First-principles data

crystal  space group  case  method  remark  mean phonon-defect scattering rate at 1.5 THz (mass perturbation only) [ns⁻¹]
ZnInGaO4 (indium gallium zinc oxide)  R3m, no. 160  Sb dopant on a Ga site, ordered host, 1×10²⁰ defects per cm³ in charge state +2, excluding free-carrier scattering  PBEsol (partly with r2SCAN force constants) + T-matrix and Boltzmann transport  the same calculation in r2SCAN missed its lab check on dopants that give free carriers; the real, disordered material conducts heat much less well  0.39